r2SCAN run on α-SnO [P4/nmm], In on Sn's site next to a vacancy of O, charge +1 (remark: such values missed their lab check, which had only other elements) finished: ΔEB(Sn 3d) relative to the perfect crystal (initial state, mean of 2 atoms 3.0 Å from the defect centre) = 0.33 eV, initial-state chemical shift of the tin 3d binding energy for one atom 3.1 Å from the centre of the defect, referenced to the perfect lattice = 0.31 eV, initial-state ΔEB(Sn 3d) w.r.t. perfect crystal (avg. of 2 atoms at r = 3.8 Å from defect center, lower-valued of 2 site types at this r) = 0.04 eV, initial-state Sn 3d core-level binding energy shift relative to the pristine crystal, averaged over 2 atoms at 3.8 Å from the defect center (higher value of 2 inequivalent site types at that distance) = 0.12 eV, ΔEB(Sn 3d) relative to the perfect crystal (initial state, mean of 2 atoms 4.6 Å from the defect centre) = 0.15 eV, tin 3d initial-state core-level shift (CLS) in binding energy with respect to the pristine crystal, for the one atom with the lower value among 2 inequivalent types 4.8 Å from the center of the defect = 0.04 eV